Simulation summary

| crystal | space group | case | theory | remark | result |
|---|---|---|---|---|---|
| transition state 2 of the aqueous-phase Si(OSiH3)2(OH)-OH + HF reaction (Si–O scission, cluster model of SiO2) | - | 3 further explicit waters, etchant at 1 mol/L, associative path; at this point: 3 H transfers | B3LYP-D4/C-PCM | - | Si–O(leaving group) distance 1.698 Å; imaginary frequency magnitude 502 1/cm |
| α-In2Se3-type monolayer of AlGaTe3 (Te-Al-Te-Ga-Te from the bottom) | - | reversed polarity (4-fold metal at top), cell clamped to the polar one (4-fold metal at bottom) | LDA | not checked against measurements; the polar form is unstable | E_VBM − E_vac (top side) -4.494 eV; conduction band edge E_c relative to the vacuum level on the upper side -3.886 eV |
| amorphous InGaZnO_x (In/Ga/Zn molar ratio 3/1/1) | - | O atom (bonded to 3 In and 1 Zn; 2.37 Å from the defect) at an O vacancy with one H 3.4 Å away (charge -1; as H on metal; the missing O was bonded to 2 In, 1 Ga and 1 Zn; the metals nearest to the vacant site are In at 1.9 Å, In at 1.9 Å, In at 2.5 Å, Zn at 2.5 Å and Ga at 3.3 Å) | r2SCAN | such values missed their lab check; a learned potential made the glass; metals trap two of the electrons, and in HSE06 such forms are almost never as stable as charge +1 | ¹⁷O NMR quadrupolar coupling parameter C_Q 2.45 MHz; asymmetry parameter η of the electric field gradient tensor 0.21 |
| wurtzite GaN | #186 | W_i center, charge +2, spin 1, about Cs symmetry, nucleus: Ga with 4 N at 1.92 to 1.97 Å, 3.29 Å from the atom with the most spin, mean of 2 alike | DD-PBE0 on HSE06 geometries | the isotropic part lacks core polarization | isotropic hf interaction constant a of ⁶⁹Ga 17.1 MHz; anisotropic part (A∥ − a_iso)/2 of the ⁶⁹Ga hyperfine interaction 1.04 MHz |